With r2SCAN+rVV10, we obtain for a surface As atom (bonded to In, and to 2 O of the adsorbate; 0.5 Å above the adsorbate-free surface's top heavy atom) beside reacted O3 (split into O2 (on As and Ga) and O (on As and Ga)) on bare (110) face of In0.5Ga0.5As (coverage = 0.69/nm2) (remark: the alloy is an ordered stand-in; other products may be lower) a d_As-In of 2.67 angstrom, a distance from As to the nearest O atom of the adsorbate of 1.79 angstrom and a largest As(surface)–O(adsorbate) bond distance of 1.85 angstrom.